## amorphous TiO2 film surface with an areal OH density of 4.1/nm², reaction O-H* + Hf(NMe2)4 → O-Hf(NMe2)3* + HNMe2 (Hf(NMe2)4 = tetrakis(dimethylamido)hafnium) at a full inhibitor layer of trimethoxy(propyl)silane (bound by Si(nPr)(OMe)3 + H* → SiC5H13O2* + CH4O; 2.0 per nm²), 1.46 nm² cell, gas at 10 Pa
transition-state theory on rev-vdW-DF2//r²SCAN+rVV10 results
remark: not checked against measurements; from a constrained structure, not a true saddle; one patch of a glass that a learned potential made; other bonds change too; the top may be a constrained point on the way into the layer; with estimated vibrations
Arrhenius activation energy of the reaction from the adsorbed state (250 °C): 0.70 eV
log10 of the rate constant of the reaction from the adsorbed state in s⁻¹ (250 °C): 2.5
log10 of the reverse rate constant in s⁻¹ (250 °C): 1.3
log10 of the reaction probability per collision (250 °C): -9.9

## the product complex of the gas-phase abstraction TaF5 + SiH3 → TaF4 + SiH3F, doublet
ωB97M-V//ωB97X-D3(BJ) results
remark: not checked against measurements; strong spin-orbit coupling is left out
enthalpy at 298 K relative to the separated reactants: -88.9 kJ/mol

## amorphous SiO2 with 4.1 OH per nm², reaction [C2H3O2]* + Mo(C6H6)2 → [C2H3O2]Mo(C6H6)* + C6H6 at a full inhibitor layer of acetic acid (bound by AcOH + OH* → C2H3O2* + H2O; 3.4 per nm²), 1.45 nm² cell
r²SCAN+rVV10 results
remark: not checked against measurements; a structure isn't fully relaxed; one patch of a glass that a learned potential made; the slab has a lower form
reaction energy (from the separated reactants to the separated products): 1.34 eV

## gas-phase reaction Mo(CO)2(PF3)⁻ → Mo(CO)2⁻ + PF3
ωB97M-V//ωB97X-D3(BJ) results
remark: not checked against measurements
dissociation energy at 0 K: 2.50 eV

## Y-doped m-ZrO2 (space group P21/c), 6.25 cat.% Y, with 1.56% compensating and 1.56% uncompensated vacancies on the O sites, stress-free, one quasi-random Zr30Y2O62 cell
HSE results
remark: not checked against measurements
shortest edge of the pseudocubic cell: 5.180 Å
middle edge of the pseudocubic cell: 5.198 Å
longest edge of the pseudocubic cell: 5.341 Å

## Si adatom on a FeB-type TiSi(101) surface terminated by both Si and Ti atoms, ideal cut, lowest-energy termination
RPBE results
remark: the same calculation in r2SCAN missed its lab check on pure metals' adatoms
migration barrier (along [010]): 0.75 eV
activation energy of diffusion, formation plus migration (along [010], stoichiometric crystal at 300 °C): 1.04 eV
migration barrier counted from the lowest metastable state on its path (along [010]): 0.64 eV
migration barrier (across [010]): 1.45 eV
activation energy of diffusion, formation plus migration (across [010], stoichiometric crystal at 300 °C): 1.74 eV

## B3 aluminum antimonide, copper-for-aluminum substitution (Cu_Al), charge -2, no free-carrier scattering, 1e20 defects/cm³
PBEsol (partly with r²SCAN force constants) + T-matrix and Boltzmann transport results
remark: the same calculation in r2SCAN missed its lab check on dopants that give free carriers; the defect's scattering is probably a little low
mean phonon-defect scattering rate from the force-constant change alone (0.5 THz): 0.020 ns⁻¹
mean phonon-defect scattering rate from the force-constant change alone (1 THz): 0.49 ns⁻¹
mean phonon-defect scattering rate from the force-constant change alone (1.5 THz): 6.9 ns⁻¹
mean phonon-defect scattering rate from the force-constant change alone (2 THz): 20 ns⁻¹
mean phonon-defect scattering rate from the force-constant change alone (3 THz): 7.9 ns⁻¹

## pentatitanium trisilicide [No. 193], Ti randomly substituted for Si, 6.2 per 100 lattice sites, or 17% of the Si sites
GGA-PBEsol results
typical distance from Si to the nearest Si: 3.00 Å
typical distance from Si to the nearest Ti: 2.55 Å
typical distance from Ti to the nearest Ti: 2.64 Å

## Si44N62H26 model of a-SiN:H with 20% hydrogen content, reaction Si-N + H2O → Si-OH + H-N of one molecule with one Si-N bond, at one 1.71 Å bond picked as typical, with the attacked Si bonded to 4 N, and the leaving N to 3 Si at angles of 111° and 131° to the bond
transition-state theory on r²SCAN+rVV10 results
remark: not checked against measurements; the glass is a bond-switching model; other bonds change too; the attacked bond doesn't fully break; no tunnelling or back reaction
log10 of the prefactor in s⁻¹ (including the zero-point term, 900 °C): 12.6

## monoclinic HfO2 [P21/c], Se on O's site, on the O site with 3 Hf neighbours at a mean 2.08 Å, net spin 1 μB at charge +3 and 0 μB at charge +2
r²SCAN results
remark: it has rearranged away from the named sites; one charge is never the lowest (negative U)
mass-weighted displacement ΔQ between the charge states (+3/+2): 3.31 amu^½ Å
largest displacement of an atom between the charge states (+3/+2): 0.21 Å

## a-In-Zn-O (cation ratio In:Zn = 1:1), O atom (bonded to 4 In at 2.11 to 2.18 Å), defect-free, quenched sample 2
HSE06 on r²SCAN geometries results
remark: such values missed their lab check; a learned potential made the glass; the sign means little, as η is near 1
quadrupole coupling C_Q of ¹⁷O: -1.40 MHz

## iridium [No. 225], (7 -1 1) face, unreconstructed, vicinal to (100)
RPBE on rescaled PBEsol geometries results
remark: not checked against measurements
work function: 5.25 eV

## InGaZnO4 in the amorphous state, O atom (bonded to 1 In and 2 Ga; 2.89 Å from the defect) at interstitial H (charge -1; as a hydroxyl; nearest metals Ga at 2.5 Å, Zn at 2.7 Å, In at 3.0 Å, In at 3.2 Å and Zn at 3.6 Å)
r²SCAN results
remark: such values missed their lab check; a learned potential made the glass; metals trap two of the electrons, and in HSE06 such forms are almost never as stable as charge +1; includes a lasting rearrangement of the glass
quadrupole coupling C_Q of ¹⁷O: 5.03 MHz
field-gradient asymmetry η: 0.12

## (0001)-oriented β-Si3N4 covered by NH2 and NH species at respective areal densities of 6.0 and 6.0 per nm², etch step (*N)2SiF2 + HF(g) + iPrOH(g) → (*N)SiF3 + *NH + CH3(CH(CH3)(OH))(g) (HF breaking the Si-N back bond, with iPrOH as the proton's relay; once the site has reacted with 1 HF; the site also has a dative bond to *NH2), 1.50 nm² cell
RPBE//r²SCAN+rVV10 results
remark: r2SCAN+rVV10 missed its lab check on barriers; a lower adsorbed state, with the proton already passed, may exist; a lower path may exist
activation barrier (from the adsorbed state): 1.75 eV

## gaseous InMe(OMe)2, name: dimethoxo(methyl)indium
ωB97M-V without VV10//ωB97X-D3(BJ) results
dipole moment: 0.91 D

## bare W(110) slab, B atom (bonded to 4 H and B, and to 2 W of the surface) of intact adsorbed B2H6, coverage 0.88 per nm²
RPBE ΔSCF on r²SCAN+rVV10 geometries results
remark: its lab check passed, but had no case like this; partly dissociated, with a bond stretched by over 18%; at best metastable, as a reacted form is lower
core-level B 1s binding energy (from the Fermi level, calibrated to one measured line): 190.71 eV

## P21/c ZrO2 with 12.5% of the cations replaced by Sc and 12.5% by Nb, stress-free, one quasi-random Zr24Sc4Nb4O64 cell
DFT-LDA results
remark: not checked against measurements
mean optical permittivity: 5.49

## wurtzite aluminum nitride, nitrogen-on-aluminum antisite (N_Al), net spin 1 μB at charge +3 and 0 μB at charge +2, in a metastable form at charge +2
DD-r²SCAN results
remark: such values missed their lab check
vertical emission energy if radiative (electron capture at charge +3): 4.60 eV
vertical photoionization energy (electron release from charge +2): 6.42 eV
vertical emission energy if radiative (hole capture at charge +2): 0.22 eV
vertical photoionization energy (hole release from charge +3): 2.05 eV

## HCOOH* → CHOH* + O* on Cu(111)
harmonic transition-state theory on r²SCAN+rVV10//rev-vdW-DF2 results
remark: the same calculation in rev-vdW-DF2 missed its lab check on barriers
log10 of the forward rate constant in s⁻¹ (200 °C): -6.6
log10 of the forward rate constant in s⁻¹ (300 °C): -3.4
log10 of the forward rate constant in s⁻¹ (400 °C): -1.2
log10 of the backward rate constant in s⁻¹ (300 °C, per site at unit coverages): 9.5
log10 of the reaction probability per collision from the gas (300 °C): -14.2

## Al(C2H5)2(acac) adsorbed on Al/Ni-terminated NiAl(110), acac: acetylacetonate
r²SCAN+rVV10//rev-vdW-DF2 results
remark: the same calculation in rev-vdW-DF2 missed its lab check
adsorption energy (negative if bound): -1.34 eV
formation energy (against Al(s), CH4(g), H2O(g) and H2(g)): 5.80 eV

## gas-phase ion-pair formation e⁻ + Mg(SMe)2 → Mg(SMe)⁺ + SMe⁻ + e⁻
ωB97M-V//ωB97X-D3(BJ) results
remark: not checked against measurements
thermochemical threshold energy at 0 K: 8.41 eV

## a-WO3 with 4.1 OH/nm² (W native oxide model), inhibitor layer of aniline (bound by aniline + OH* → C6H6N* + H2O), 1.46 nm² cell
rev-vdW-DF2//r²SCAN+rVV10 results
remark: r2SCAN+rVV10 missed its lab check on layers' densities and losses; one patch of a glass that a learned potential made; this layer may not form
saturation coverage (until sites run out or further molecules gain over 0.5 eV less than the first): 2.7 molecules per nm²

## PSG with a cation fraction P/(P + Si) of 1/9 (model Si32P4O74), reaction Si-O + H2 → Si-H + H-O of one molecule with one Si-O bond, mean over 3 typical bonds
PBE0-D3(BJ) on r²SCAN+rVV10 geometries results
remark: the same calculation in r2SCAN+rVV10 missed its lab check on reaction energies; the glass is a bond-switching model
reaction energy (from the free gas and the empty glass, negative if favourable): 1.24 eV

## W(CO)4* → W(CO)3* + CO* on Si-terminated tetragonal WSi2(112)
r²SCAN+rVV10//rev-vdW-DF2 results
remark: this method puts whole depositions too far uphill
reaction energy (each species adsorbed separately): -0.13 eV

## clean AlN(11-20) slab, neutral Si atom on Al's site, 1.07 nm² cell
rev-vdW-DF2//r²SCAN+rVV10 results
remark: r2SCAN+rVV10 missed its lab check; includes a rearrangement of the surface; the reference has a trapped carrier, so it depends on that one's depth
segregation energy from the fifth atomic layer to the fourth atomic layer (negative if favourable): -0.21 eV

## ruthenium [No. 194], P_Ru at the (0001) I1 stacking fault
r²SCAN results
remark: this method missed its lab check
change in the fault energy per 1% of sites (estimated for a dilute random solution): -15.8 mJ/m²

## one lead atom on free-standing monolayer 1H-MoS2 with a vacancy of one molybdenum and three of its sulfur neighbours (cut from the upper face)
RPBE on r²SCAN+rVV10 geometries results
remark: not checked against measurements; leaving the opening costs more
barrier to pass through the sheet from where it lands (from above): 1.63 eV
barrier to pass through the sheet from where it lands (from below): 1.78 eV

## ferroelectric o-phase (Pca21) Hf0.5Zr0.5O2 (111) layer between two grounded Ru (0001) contacts, 6 cation planes thick, ordered alloy, hcp Ru strained to fit the film, abrupt single-domain model, polarization counted from cubic fluorite, with Ta in place of all the outermost cations and 1/2 O added for each outermost cation at its top interface, at the bottom electrode
TASK on r²SCAN+rVV10 geometries results
remark: the same calculation in r2SCAN+rVV10 missed its lab check; includes any change in the interface's bonding
change in the electron barrier on polarization switching (pointing away from the electrode minus toward it): -0.37 eV

## gaseous AlHMe, name: hydrido(methyl)aluminium
ωB97M-V//ωB97X-D3(BJ) results
Al 3p share of the extra electron's orbital in the relaxed anion: 47 %
Al 3s share of the extra electron's orbital in the relaxed anion: 31 %
H 1s share of the extra electron's orbital in the relaxed anion: 9 %
C 2p share of the extra electron's orbital in the relaxed anion: 6 %
share of the extra electron's orbital in the relaxed anion that lies outside the free atoms' occupied shells: 6 %
root-mean-square radius of the extra electron's orbital in the relaxed anion: 2.1 Å

## rutile TiO2 with 2 Al for Ti and 1 O vacancy in 16 formula units, lowest arrangement found, (001) film at -1% biaxial strain, space group Fmm2, the ideal rutile cell's axes a ≤ b, single domain at 0 K and fixed strain
r²SCAN+rVV10 with PBEsol's Born charges and ε∞ results
remark: this method missed its lab check; the rutile cell can't hold a distortion that may lower it; a very soft mode makes the permittivity uncertain normal to the film; functionals disagree on whether it's polar; the cell is polar, so this may be a frozen ferroelectric's response; undoped rutile TiO2 comes out much too soft
mean static permittivity: 196
static permittivity normal to the film: 433
static permittivity along a: 77.2
static permittivity along b: 77.2
static permittivity along c: 433

## gas-phase dissociative electron attachment e⁻ + 1-C6H12 → CH3CH2CHCH2CHCH2 + H⁻, parent molecule: 1-hexene
PBE0-D3(BJ)//ωB97X-D3(BJ) results
remark: not checked against measurements
thermochemical threshold energy at 0 K: 3.45 eV

## amorphous In-Ga-Zn-O (In:Ga:Zn = 1:1:4), Zn atom (neighbours O at 1.99, 2.00, 2.07 and 2.16 Å; H at 1.87 Å; nearest metal Zn at 2.99 Å; 1.87 Å from the defect) at an O vacancy holding two H (charge +1; as two H on metals; the missing O was bonded to 2 In and 2 Zn; nearest metals Zn at 2.0 Å, In at 2.0 Å, Zn at 2.2 Å, In at 2.9 Å and Ga at 3.0 Å)
LAK on r²SCAN geometries results
remark: a learned potential made the glass; the structure isn't a minimum in HSE06; the isotropic part lacks core polarization; this form is never the stable one in HSE06
isotropic ⁶⁷Zn hyperfine coupling: -16.1 MHz
principal ⁶⁷Zn hyperfine value (smallest in size): -4.8 MHz
principal ⁶⁷Zn hyperfine value (middle in size): -18.1 MHz
principal ⁶⁷Zn hyperfine value (largest in size): -25.2 MHz